Computed values

We ran r²SCAN on Sn2K2O3 (I213) and found that its peak center of the strongest Raman line is 231 cm⁻¹, its percentage share of the strongest Raman line in the spectrum's area is 51, its Raman scattering efficiency S of the strongest mode is 1800 ×10⁻⁹ per cm per sr, its total Raman scattering efficiency is 3500 ×10⁻⁹ per cm per sr and its average ion-clamped dielectric constant is 4.58. We ran r²SCAN on Zn3CdO4 (Pmn21) and found that its peak center of the strongest Raman line is 436 cm⁻¹, its percentage share of the strongest Raman line in the spectrum's area is 24, its Raman scattering efficiency S of the strongest mode is 240 ×10⁻⁹ per cm per sr, its total Raman scattering efficiency is 980 ×10⁻⁹ per cm per sr and its average ion-clamped dielectric constant is 4.99. We ran r²SCAN on Be2MgSe3 (Cc) and found that its peak center of the strongest Raman line is 181 cm⁻¹, its percentage share of the strongest Raman line in the spectrum's area is 25, its Raman scattering efficiency S of the strongest mode is 70 ×10⁻⁹ per cm per sr, its total Raman scattering efficiency is 280 ×10⁻⁹ per cm per sr and its average ion-clamped dielectric constant is 5.15. We ran r²SCAN on WZnCa2N4 (Pmn21) and found that its peak center of the strongest Raman line is 907 cm⁻¹, its percentage share of the strongest Raman line in the spectrum's area is 24, its Raman scattering efficiency S of the strongest mode is 270 ×10⁻⁹ per cm per sr, its total Raman scattering efficiency is 1100 ×10⁻⁹ per cm per sr and its average ion-clamped dielectric constant is 5.24. We ran r²SCAN on Al2Pd (Fm-3m) and found that its peak center of the strongest Raman line is 279 cm⁻¹. We ran r²SCAN on Sn2BeMgP4 (I-4) and found that its peak center of the strongest Raman line is 289 cm⁻¹, its percentage share of the strongest Raman line in the spectrum's area is 37, its Raman scattering efficiency S of the strongest mode is 6900 ×10⁻⁹ per cm per sr, its total Raman scattering efficiency is 19000 ×10⁻⁹ per cm per sr and its average ion-clamped dielectric constant is 9.18. We ran r2SCAN+rVV10 and r2SCAN on Al2ZnTe4 (P-42m) and found that its peak center of the strongest Raman line is 119 cm⁻¹, its percentage share of the strongest Raman line in the spectrum's area is 60, its Raman scattering efficiency S of the strongest mode is 4400 ×10⁻⁹ per cm per sr, its total Raman scattering efficiency is 7300 ×10⁻⁹ per cm per sr and its average ion-clamped dielectric constant is 7.42. We ran r²SCAN on KHC4O4Cl2 (P1) and found that its peak center of the strongest Raman line is 92 cm⁻¹, its percentage share of the strongest Raman line in the spectrum's area is 16, its Raman scattering efficiency S of the strongest mode is 98 ×10⁻⁹ per cm per sr, its total Raman scattering efficiency is 630 ×10⁻⁹ per cm per sr and its average ion-clamped dielectric constant is 2.66. We ran r²SCAN on Ag2SiS3 (Cc) and found that its peak center of the strongest Raman line is 351 cm⁻¹, its percentage share of the strongest Raman line in the spectrum's area is 25, its Raman scattering efficiency S of the strongest mode is 1100 ×10⁻⁹ per cm per sr, its total Raman scattering efficiency is 4400 ×10⁻⁹ per cm per sr and its average ion-clamped dielectric constant is 6.23. When AsOF3 (P1) is calculated with r2SCAN+rVV10 and r2SCAN, the peak center of the strongest Raman line is 618 cm⁻¹, the percentage share of the strongest Raman line in the spectrum's area is 24, the Raman scattering efficiency S of the strongest mode is 64 ×10⁻⁹ per cm per sr, the total Raman scattering efficiency is 270 ×10⁻⁹ per cm per sr and the average ion-clamped dielectric constant is 2.31. When KSb4F13 (I-4) is calculated with r²SCAN, the peak center of the strongest Raman line is 532 cm⁻¹, the percentage share of the strongest Raman line in the spectrum's area is 17, the Raman scattering efficiency S of the strongest mode is 78 ×10⁻⁹ per cm per sr, the total Raman scattering efficiency is 470 ×10⁻⁹ per cm per sr and the average ion-clamped dielectric constant is 2.58. When c-HfO2 is calculated with r²SCAN, the peak center of the strongest Raman line is 593 cm⁻¹, the percentage share of the strongest Raman line in the spectrum's area is 100, the Raman scattering efficiency S of the strongest mode is 150 ×10⁻⁹ per cm per sr, the total Raman scattering efficiency is 150 ×10⁻⁹ per cm per sr and the average ion-clamped dielectric constant is 4.91. As measured, HfO2 (phase not stated) has an electronic permittivity of 4 (refractive index squared). We ran r²SCAN on BeLiSb (P63mc) and found that its peak center of the strongest Raman line is 375 cm⁻¹, its percentage share of the strongest Raman line in the spectrum's area is 74, its Raman scattering efficiency S of the strongest mode is 2900 ×10⁻⁹ per cm per sr, its total Raman scattering efficiency is 4000 ×10⁻⁹ per cm per sr and its average ion-clamped dielectric constant is 11.73. When alpha-Cs2CdI4 (P21/m) is calculated with r2SCAN+rVV10 and r2SCAN, the peak center of the strongest Raman line is 122 cm⁻¹, the percentage share of the strongest Raman line in the spectrum's area is 37, the Raman scattering efficiency S of the strongest mode is 290 ×10⁻⁹ per cm per sr, the total Raman scattering efficiency is 780 ×10⁻⁹ per cm per sr and the average ion-clamped dielectric constant is 3.27. When TlLiHPO3 (C2) is calculated with r2SCAN+rVV10 and r2SCAN, the peak center of the strongest Raman line is 55 cm⁻¹, the percentage share of the strongest Raman line in the spectrum's area is 18, the Raman scattering efficiency S of the strongest mode is 150 ×10⁻⁹ per cm per sr, the total Raman scattering efficiency is 850 ×10⁻⁹ per cm per sr and the average ion-clamped dielectric constant is 3.36. When CaGeS2 (Pmc21) is calculated with r²SCAN, the peak center of the strongest Raman line is 143 cm⁻¹, the percentage share of the strongest Raman line in the spectrum's area is 61, the Raman scattering efficiency S of the strongest mode is 63000 ×10⁻⁹ per cm per sr, the total Raman scattering efficiency is 100000 ×10⁻⁹ per cm per sr and the average ion-clamped dielectric constant is 9.62.